First-principles data

Task: estimate the PET-OMat-S (machine-learned potential) result for AlGaN2 [P4/mmm].
Answer: enthalpy of mixing ΔH_mix from the Fm3̄m end members AlN and GaN 38.27 meV atom⁻¹